Compound	Symmetry	System	Functional	Result
LuSiO₂N	C2/c	-	r²SCAN	density 6.60 g/cm³; energy above competing phases 35 meV/atom; cohesive energy 6.69 eV/atom
TaNi₁₃Pd₂Al₄	P4/m	neutral aluminum monovacancy (V(Al)), under aluminum-rich conditions	r²SCAN	defect formation energy 3.6 eV
KSr₂NClF	P3m1	-	HSEsol	theoretical least direct gap 2.77 eV; theoretical band gap with spin-orbit coupling 2.55 eV; density 3.71 g/cm³; energy above competing phases 39 meV/atom
Os₂Ga₅Si	Pc	-	r²SCAN	net moment 0.0 μB/atom
(0001)-oriented CsGa₃Th₃Te₃ surface	P3̄1m	-	r²SCAN	surface energy 0.2 J/m2
Mg₄Ni₄RuRh₃In₄	P4̄3m	-	r²SCAN	net moment 0.0 μB/atom
(0001)-oriented Zr₃₂O₉N₂₇ surface	R3̄m	-	r²SCAN	work function 4.5 eV
(SF₆)(F₂)	P1̄	(012̄) surface	r2SCAN+rVV10	surface energy 0.1 J/m2